Simulation summary

r²SCAN+rVV10 predicts that a single Co adatom at a B step (with a triangular microfacet) of Ti(0001) (remark: this method missed its lab check on barriers; the program warned about an electronic state) has a terrace hopping barrier, upper terrace of 0.154 eV, a step-edge (Ehrlich–Schwoebel) barrier for interlayer hopping, descent saddle minus terrace saddle of 0.938 eV and an Ehrlich–Schwoebel barrier for exchange (step-descent saddle energy minus terrace saddle energy) of -0.083 eV.
r²SCAN+rVV10 gives an individual Ti adatom at the Pd(111) B-step with triangular microfacets (remark: this method missed its lab check on barriers; the adatom is metastable, as it's lower once it enters or rearranges the surface; the slab's magnetism may be an artefact) a terrace hopping barrier, upper terrace of 0.103 eV, a step-edge diffusion barrier (hopping along the step's foot) of 0.301 eV, an Ea for step descent by hopping (initial state at the upper step edge) of 1.205 eV, a step-edge (Ehrlich–Schwoebel) barrier for interlayer hopping, descent saddle minus terrace saddle of 1.102 eV, an energy barrier for an adatom at the upper step edge to descend by exchange with a step-edge atom of 0.140 eV and an Ehrlich–Schwoebel barrier for exchange (step-descent saddle energy minus terrace saddle energy) of 0.037 eV.
RPBE gives an individual Cr adatom at the Hf(0001) B-step with triangular microfacets (remark: the same calculation in r2SCAN+rVV10 missed its lab check on barriers; the search for paths was incomplete; a saddle lies slightly off the traced path) a terrace hopping barrier, upper terrace of 0.066 eV, a step-edge diffusion barrier (hopping along the step's foot) of 0.206 eV, an Ea for step descent by hopping (initial state at the upper step edge) of 0.975 eV, a step-edge (Ehrlich–Schwoebel) barrier for interlayer hopping, descent saddle minus terrace saddle of 0.977 eV, an energy barrier for an adatom at the upper step edge to descend by exchange with a step-edge atom of 0.664 eV and an Ehrlich–Schwoebel barrier for exchange (step-descent saddle energy minus terrace saddle energy) of 0.666 eV.
RPBE predicts that an isolated Mg adatom at the A-type step (square microfacet) of Os(0001) (remark: the same calculation in r2SCAN+rVV10 missed its lab check on barriers) has a terrace hopping barrier, upper terrace of 0.069 eV, a step-edge diffusion barrier (hopping along the step's foot) of 0.368 eV, an Ea for step descent by hopping (initial state at the upper step edge) of 0.100 eV and a step-edge (Ehrlich–Schwoebel) barrier for interlayer hopping, descent saddle minus terrace saddle of 0.161 eV.
r²SCAN+rVV10 gives a single Ag adatom at a B step (with a triangular microfacet) of Zr(0001) (remark: this method missed its lab check on barriers; the slab's magnetism may be an artefact) a terrace hopping barrier, upper terrace of 0.085 eV, a step-edge diffusion barrier (hopping along the step's foot) of 0.318 eV, an Ea for step descent by hopping (initial state at the upper step edge) of 0.678 eV, a step-edge (Ehrlich–Schwoebel) barrier for interlayer hopping, descent saddle minus terrace saddle of 0.605 eV, an energy barrier for an adatom at the upper step edge to descend by exchange with a step-edge atom of 0.455 eV and an Ehrlich–Schwoebel barrier for exchange (step-descent saddle energy minus terrace saddle energy) of 0.382 eV.
r²SCAN+rVV10 gives an isolated Mg adatom at the A-type step (square microfacet) of Pt(111) (remark: this method missed its lab check on barriers; the slab's magnetism may be an artefact) a terrace hopping barrier, upper terrace of 0.132 eV, a step-edge diffusion barrier (hopping along the step's foot) of 0.437 eV, an Ea for step descent by hopping (initial state at the upper step edge) of 0.372 eV, a step-edge (Ehrlich–Schwoebel) barrier for interlayer hopping, descent saddle minus terrace saddle of 0.336 eV, an energy barrier for an adatom at the upper step edge to descend by exchange with a step-edge atom of 0.632 eV and an Ehrlich–Schwoebel barrier for exchange (step-descent saddle energy minus terrace saddle energy) of 0.596 eV.
RPBE predicts that an isolated Hf adatom at the A-type step (square microfacet) of Rh(111) (remark: the same calculation in r2SCAN+rVV10 missed its lab check on barriers) has a terrace hopping barrier, upper terrace of 0.293 eV, a step-edge diffusion barrier (hopping along the step's foot) of 0.434 eV, an Ea for step descent by hopping (initial state at the upper step edge) of 0.906 eV, a step-edge (Ehrlich–Schwoebel) barrier for interlayer hopping, descent saddle minus terrace saddle of 0.895 eV, an energy barrier for an adatom at the upper step edge to descend by exchange with a step-edge atom of 0.320 eV and an Ehrlich–Schwoebel barrier for exchange (step-descent saddle energy minus terrace saddle energy) of 0.309 eV.
DFT (PBEsol) predicts that an isolated In adatom at a close-packed step edge of Au(100) (remark: the same calculation in r2SCAN+rVV10 missed its lab check on barriers) has a terrace hopping barrier, upper terrace of 0.470 eV, a step-edge diffusion barrier (hopping along the step's foot) of 0.321 eV, an Ea for step descent by hopping (initial state at the upper step edge) of 0.540 eV, a step-edge (Ehrlich–Schwoebel) barrier for interlayer hopping, descent saddle minus terrace saddle of 0.109 eV, an energy barrier for an adatom at the upper step edge to descend by exchange with a step-edge atom of 0.520 eV and an Ehrlich–Schwoebel barrier for exchange (step-descent saddle energy minus terrace saddle energy) of 0.090 eV.